At the DFT-PBEsol level, GaBP2 (space group P-4m2) shows an elastic constant C33 of 228.8 GPa, an elastic constant C44 of 100.6 GPa, a Poisson's ratio (Hill) of 0.213, an empirically predicted hardness H_V of 12.66 GPa, a longitudinal sound speed in the polycrystalline material of 7.749 km s⁻¹ and a v_t (polycrystal) of 4.681 km s⁻¹.
According to r²SCAN+D3(BJ)-ATM+SOC, Cd3Hg2MgS6 (space group P3m1, No. 156) has a V/N of 24.8 A^3/atom.
According to rev-vdW-DF2, Ca2AgCd (space group Fm-3m) (on the lattice of Ca2AgIn) has a D(E) averaged from about 0.2 eV below to about 0.2 eV above E_F of 0.828 states/eV per atom and an average band velocity magnitude at E_F of 5.542 10⁵ m/s.
At the AM05 level, ordered W0.375Mo0.625 (space group C2, No. 5) (lattice fixed to that of Ta3Mo5) shows a D(E) averaged from about 0.2 eV below to about 0.2 eV above E_F of 0.568 states/eV per atom.